Within PET-MAD-S 1.6 (machine-learned potential), a neutral S interstitial in Sn4S7Se (R3m) (24-atom cell, from the pure elements) is found to have a formation energy of 1.5 eV.

Within PBE, the (100) surface of InGa2Al2Sb5 (Imm2) (6.7 Å film) is found to have a surface energy of 0.5 J/m2.